Formula & Space group & Case & Theory & Result \\
\hline
Ga2AlPt3Zr3 & #38 & - & optB88-vdW & DOS near E_F (about ±0.4 eV) 0.397 states/eV per atom \\
(010)-oriented Bi3SbSe6 surface & #11 & 4.1 Å thick & HSE12s & VBM depth below vacuum 5.76 eV \\